Within r²SCAN with a full core hole, an O atom (neighbours Ga at 1.85 Å (which has 4 O), Ga at 1.89 Å (5 O), Ga at 2.04 Å (5 O); 2.37 Å from the defect) at an O vacancy (charge +2; the missing O was bonded to 3 Ga; nearest metals Ga at 2.1 Å, Ga at 2.1 Å, Ga at 2.3 Å, Ga at 2.7 Å and Ga at 3.1 Å) in amorphous Ga2O3 (1 eV broadening, energy scale calibrated to ZnO's measured peak) (remark: such values missed their lab check; a learned potential made the glass) is found to have an onset of the O K-edge absorption (where the cross-section reaches 0.25 Mb) of 532.69 eV, a centroid of the O K-edge absorption (over 528 to 548 eV) of 538.69 eV, a peak energy of the O K-edge absorption (1st of 2 peaks) of 534.1 eV and a peak energy of the O K-edge absorption (2nd of 2 peaks) of 540.4 eV.
Within LAK with a full core hole on r²SCAN geometries, an O atom (of a hydroxyl; neighbours Zn at 1.97 Å (which has 4 O), Zn at 2.17 Å (4 O), In at 2.20 Å (5 O); H at 0.970 Å; 0.97 Å from the defect) at interstitial H (charge +1; as a hydroxyl; nearest metals Zn at 2.4 Å, In at 2.6 Å, Zn at 2.6 Å, Zn at 2.8 Å and In at 2.9 Å) in amorphous InGaZnO4 of low density (5.24 g/cm³) (1 eV broadening, energy scale calibrated to ZnO's measured peak) (remark: such values missed their lab check; a learned potential made the glass) is found to have an onset of the O K-edge absorption (where the cross-section reaches 0.25 Mb) of 533.51 eV, a centroid of the O K-edge absorption (over 528 to 548 eV) of 539.33 eV, a peak energy of the O K-edge absorption (1st of 3 peaks) of 536.1 eV, a peak energy of the O K-edge absorption (2nd of 3 peaks) of 541.0 eV and a peak energy of the O K-edge absorption (3rd of 3 peaks) of 546.8 eV.
Within r²SCAN with a full core hole, an O atom (neighbours Ga at 1.90 Å (which has 5 O), In at 2.04 Å (5 O), In at 2.20 Å (6 O)) in In-Ga-Zn oxide (amorphous, 3:1:2 metal atomic ratio) (defect-free, quenched sample 2, 1 eV broadening, energy scale calibrated to ZnO's measured peak) (remark: such values missed their lab check; a learned potential made the glass) is found to have an onset of the O K-edge absorption (where the cross-section reaches 0.25 Mb) of 531.60 eV, a centroid of the O K-edge absorption (over 528 to 548 eV) of 538.17 eV, a peak energy of the O K-edge absorption (1st of 4 peaks) of 534.2 eV, a peak energy of the O K-edge absorption (2nd of 4 peaks) of 537.3 eV, a peak energy of the O K-edge absorption (3rd of 4 peaks) of 541.3 eV and a peak energy of the O K-edge absorption (4th of 4 peaks) of 543.6 eV.
Within r²SCAN with half a core hole, an O atom (neighbours Zn at 1.90 Å (which has 3 O), Zn at 1.96 Å (4 O), Zn at 1.97 Å (4 O), Zn at 2.00 Å (4 O); 2.68 Å from the defect) at an O vacancy (charge +2; the missing O was bonded to 1 In and 2 Zn; nearest metals In at 2.1 Å, Zn at 2.3 Å, Zn at 3.0 Å, Ga at 3.3 Å and Zn at 3.4 Å) in In-Ga-Zn oxide (amorphous, 1:3:6 metal atomic ratio) (1 eV broadening, energy scale calibrated to ZnO's measured peak) (remark: such values missed their lab check; a learned potential made the glass) is found to have an onset of the O K-edge absorption (where the cross-section reaches 0.25 Mb) of 532.12 eV, a centroid of the O K-edge absorption (over 528 to 548 eV) of 539.00 eV, a peak energy of the O K-edge absorption (1st of 2 peaks) of 536.1 eV and a peak energy of the O K-edge absorption (2nd of 2 peaks) of 546.7 eV.